monoclinic HfO$_{2}$ (P2$_{1}$/c), (Va$_\text{O}$–Ti$_\text{Hf}$) defect complex, charge -1, spin 1/2, on the O site with 3 Hf at a mean 2.08 Å, about C1 symmetry, nucleus: O with 2 Hf at 2.02 to 2.03 Å and 1 Ti at 2.06 Å, 2.06 Å from the atom with the most spin | HSE06 | isotropic part of the ¹⁷O hyperfine tensor: 5.13 MHz | ¹⁷O dipolar hyperfine coupling T (A∥ = a$_{iso}$ + 2T): -1.73 MHz | ¹⁷O quadrupolar coupling constant C$_{Q}$: 0.78 MHz | asymmetry parameter η: 0.43 | N↑ − N↓ in the atom's Voronoi cell: 0.007 electrons | l = 0 projected spin population in the atom's PAW sphere: -0.001 electrons
α-quartz SiO$_{2}$ (P3$_{2}$21), (F$_\text{i}$–N$_\text{O}$) defect complex, charge -1, spin 1/2, about C1 symmetry, nucleus: O with 2 Si at 1.61 to 1.62 Å, 2.8 Å from the atom with the most spin | HSE06 | isotropic part of the ¹⁷O hyperfine tensor: -3.49 MHz | ¹⁷O dipolar hyperfine coupling T (A∥ = a$_{iso}$ + 2T): -3.24 MHz | ¹⁷O quadrupolar coupling constant C$_{Q}$: -5.67 MHz | asymmetry parameter η: 0.17 | N↑ − N↓ in the atom's Voronoi cell: 0.015 electrons | l = 0 projected spin population in the atom's PAW sphere: 0.001 electrons
InGaZnO$_{4}$ (P2/m), (H$_\text{i}$–Va$_\text{Zn}$) defect complex, Ga and Zn ordered in rows, charge 0, spin 1/2, about C1 symmetry, nucleus: O with 2 Ga at 1.86 to 2.11 Å and 2 Zn at 2.03 Å, 2.69 Å from the atom with the most spin | r²SCAN on HSE06 geometries (remark: this charge is never the stable one; in a test radical the isotropic part was over 25% off the all-electron value) | isotropic part of the ¹⁷O hyperfine tensor: -2.61 MHz | ¹⁷O dipolar hyperfine coupling T (A∥ = a$_{iso}$ + 2T): -7.67 MHz
HfZrO4 (Pc), La on Hf's site, polar orthorhombic phase, Hf and Zr in alternate (001) planes, charge +1, spin 1, about C1 symmetry, nucleus: O with 1 O at 2.08 Å, 2 Hf at 2.20 to 2.26 Å and 2 Zr at 2.21 to 2.32 Å, 6.37 Å from the atom with the most spin | PBEsol on HSE06 geometries (remark: a lower, rearranged state exists; the defect's images may have set the spin's place) | isotropic part of the ¹⁷O hyperfine tensor: -22.8 MHz | ¹⁷O dipolar hyperfine coupling T (A∥ = a$_{iso}$ + 2T): -27.5 MHz | ¹⁷O quadrupolar coupling constant C$_{Q}$: -5.06 MHz | N↑ − N↓ in the atom's Voronoi cell: 0.348 electrons